DFT results

A substitutional chlorine impurity at the sulfur site in beta-mercury(II) sulfide in F-43m (x_Cl = 12.5%) was studied in SOGGA, where its calculated gap between filled and empty levels equals 0.000 eV.
Within HSE06 hybrid DFT, a substitutional bromine impurity at the tellurium site (next to 2 Be and 2 Zn) in Zn3BeTe4 in P-4m2 (1-in-16 replacement) (remark: doubtful: it includes the strain energy of another functional's geometry) is found to have a substitution energy of 1.67 eV.